Simulation summary

| crystal | space group | system | method | remark | result |
|---|---|---|---|---|---|
| Pd7Ge | Fm-3m | Sn substituting for Ge, 1 in 4 | TPSS | - | electronic density of states near the Fermi level (within about 0.4 eV) 1.129 states/eV per atom |
| CdGeO3 perovskite | Pnma | - | r²SCAN | - | ΔE_f -1.56 eV per atom |
| KNa2P | Pmmn | (100) surface, 4.9 Å film | GW (G0W0@r2SCAN) | - | calculated lowest direct bandgap 1.491 eV |
| MoB | - | (100) thin film, thickness ~8 Å, W replacing the outermost Mo atoms | HSE06 | - | electron work function 4.80 eV |
| CoNi4Al5 | C2/m | (100) surface, 11.7 Å film | HSE06 | - | calculated energy gap 0.00 eV |
| SrLaGe4 | I-4m2 | - | PBEsol | - | ΔE_f -0.62 eV per atom |
| HfIr3B4 | P63/m | neutral Ir-on-Hf antisite, 32-atom cell | LDA | - | electronic density of states near the Fermi level (within about 0.4 eV) 0.261 states/eV per atom |
| monoclinic InGaAl4SbAs5 | Cm | - | GAM | doubtful: the gap is so narrow that the bands may be inverted | electron band mass 0.04 m0 |